First-principles data

| Compound | Space group | Case | Functional | Cell volume per atom [Å³ per atom] |
|---|---|---|---|---|
| Mg3ZnO4 | P3m1 | +0.75% biaxial strain in the (0001) plane | mBEEF | 12.0 |
| LaAgSSe | R-3m | - | N12 | 24.6 |